DFT results

orthorhombic AlP in Imm2, As_P, -1% biaxial strain in the (110) plane, 1/16 doping | LAK (remark: doubtful: it includes the strain energy of another functional's geometry) | substitution energy E_sub: 0.48 eV
cubic RbCsSCl6 in F-43m, vanadium-for-S substitution, 1 out of 4 | PBEsol | substitution energy E_sub: -4.63 eV
SiTiN2 in R-3m, W substituting for Ti, 1 in 7 | PBE | substitution energy E_sub: 3.10 eV
fluorite-type CoSi2 in Fm-3m, Ni substituting for Co, 1 in 8 | SevenNet-0 (machine-learned potential) | substitution energy E_sub: 0.16 eV